First-principles data

* clean Mo(110), reaction MoCl5 → MoCl4* + Cl* at a full inhibitor layer of ethanol (bound by EtOH → C2H5O* + ½ H2; 5.9 per nm²), in-plane cell area 1.54 nm²: rev-vdW-DF2//r²SCAN+rVV10 (remark: not checked against measurements; its electronic state is in doubt; other bonds change too; the inhibitors move aside, over an unknown barrier) final-state energy with products adsorbed, relative to reactants at infinite separation -3.32 eV
* reaction RuO(cod)* → RuO* + cod* on Ru(0001), cod: 1,5-cyclooctadiene: rev-vdW-DF2 (remark: this method puts whole depositions too far uphill) ΔE_rxn (species adsorbed separately) 0.22 eV
* amorphous SiO2 with 4.1 OH per nm², reaction O-[C3H9Si]* + Mo(NMe2)4 → O-Mo(NMe2)3* + [C3H9Si]NMe2 (Mo(NMe2)4 = tetrakis(dimethylamido)molybdenum) at a full inhibitor layer of (dimethylamino)trimethylsilane (bound by SiMe3(NMe2) + H* → SiC3H9* + C2H7N; 2.8 per nm²), less one molecule per cell,, 1.45 nm² cell: r²SCAN+rVV10 (remark: not checked against measurements; one patch of a glass that a learned potential made; the slab has a lower form) final-state energy with products adsorbed, relative to reactants at infinite separation 0.96 eV
* amorphous HfO2 with 6.7 OH per nm², reaction OH* + iPrOH → OiPr* + H2O (iPrOH = isopropanol), 1.19 nm² cell: ωB97M-V//r²SCAN+rVV10 (remark: not checked against measurements; one patch of a glass that a learned potential made) final-state energy with products adsorbed, relative to reactants at infinite separation -1.10 eV, overall energy change of reaction from isolated reactants to isolated products -0.08 eV, reaction energy for desorption of the gaseous product 1.01 eV
* CHNC* → CH* + CN* on Rh(111): rev-vdW-DF2 (remark: not checked against measurements) ΔE_rxn (species adsorbed separately) -0.68 eV
* CH3CH2CH(ads) → CH3CH2C(ads) + H(ads) on CoSi(100) with mixed Co/Si termination: optB88-vdW//rev-vdW-DF2 (remark: not checked against measurements) ΔE_rxn (species adsorbed separately) 0.23 eV
* bare W(110), reaction toluidine → C7H8N* + H* (by N-H scission; toluidine = p-toluidine), 1.13 nm² cell: RPBE//r²SCAN+rVV10 (remark: not checked against measurements) energy of the adsorbed products relative to the separated reactants, with surface annealing -1.48 eV
* HCN(ads) → CN(ads) + H(ads) on RhAl(110) with mixed Al/Rh termination: rev-vdW-DF2 (remark: not checked against measurements) ΔE_rxn (species adsorbed separately) -0.16 eV